formula	space group	case	functional	result
LaBi2O4I	P4/mmm, no. 123	Pb substituting for Bi, 1 in 8	r2SCAN	a-axis lattice constant 4.015 Å; c-axis lattice parameter 9.884 Å; mean dopant-site bond length (CN = 4) 2.385 Å; per-atom volume change ΔV/V_0 1.262 %
Ni2InTaO6	R3, no. 146	-	HSE06	a-axis lattice constant 5.202 Å; c-axis lattice parameter 14.15 Å
Zr3NbTe8	R-3m	-	r2SCAN+D3(BJ)	a-axis lattice constant 7.781 Å; c-axis lattice parameter 21.03 Å
In3NPAs	Cm, no. 8	-	PBEsol	a-axis lattice constant 13.18 Å; cell parameter along the b axis 3.995 Å; c-axis lattice parameter 11.17 Å
Ta5VSn2	P-4m2	Sb substituting for Sn, 1 in 8	r2SCAN	a-axis lattice constant 5.261 Å; c-axis lattice parameter 5.203 Å; mean dopant-site bond length (CN = 12) 2.922 Å; per-atom volume change ΔV/V_0 -0.142 %
Mg6Rh2Pd	P-3m1	Sn substituting for Mg (next to 3 Mg, 1 Pd and 3 Rh), 1 in 24	r2SCAN	a-axis lattice constant 4.534 Å; c-axis lattice parameter 8.489 Å; mean dopant-site bond length (CN = 7) 2.761 Å; per-atom volume change ΔV/V_0 0.453 %
PdIn	Pm-3m, no. 221	Ti substituting for In, 12.5% Ti	PBEsol	a-axis lattice constant 3.233 Å; mean dopant-site bond length (CN = 8) 2.725 Å; per-atom volume change ΔV/V_0 -1.265 %
Nb3MoN4	Amm2, no. 38	C substituting for N (next to 1 Mo and 5 Nb), 25% C	r2SCAN	a-axis lattice constant 2.952 Å; cell parameter along the b axis 5.721 Å; c-axis lattice parameter 10.21 Å; mean dopant-site bond length (CN = 6) 2.219 Å; per-atom volume change ΔV/V_0 1.094 %
Cu2InAlTe4	I-4, no. 82	Hg substituting for In, 1 in 5	r2SCAN	a-axis lattice constant 6.131 Å; c-axis lattice parameter 12.24 Å; mean dopant-site bond length (CN = 4) 2.817 Å; per-atom volume change ΔV/V_0 -0.247 %
MoP	P3m1, no. 156	-	PBEsol	a-axis lattice constant 3.207 Å; c-axis lattice parameter 3.173 Å
W2S3Te	-	2D sheet	HSE06	a-axis lattice constant 3.247 Å; cell parameter along the b axis 5.585 Å; thickness between the outermost atoms 3.481 Å
BiTaO4	P-1, no. 2	Lu substituting for Ta (site 1 of 2), 1 in 4	HSE06	a-axis lattice constant 5.452 Å; cell parameter along the b axis 7.942 Å; c-axis lattice parameter 7.751 Å; mean dopant-site bond length (CN = 6) 2.208 Å; per-atom volume change ΔV/V_0 0.691 %
Ga6AlAs5Sb2	P1, no. 1	-	r2SCAN	a-axis lattice constant 4.105 Å; cell parameter along the b axis 4.107 Å; c-axis lattice parameter 23.64 Å
Sn2Ge3SeTe4	R3m, no. 160	-	r2SCAN	a-axis lattice constant 4.252 Å; c-axis lattice parameter 55.53 Å; density ρ 5.987 g/cm³; mean distance to the closest neighbouring atom 2.868 Å; separation of the closest pair of atoms 2.830 Å
Y3Pd4Ga4	C2/m, no. 12	-	r2SCAN	a-axis lattice constant 8.184 Å; cell parameter along the b axis 14.20 Å; c-axis lattice parameter 4.158 Å
GaAl3PAs3	Pmm2	-	r2SCAN	a-axis lattice constant 3.978 Å; cell parameter along the b axis 7.959 Å; c-axis lattice parameter 5.616 Å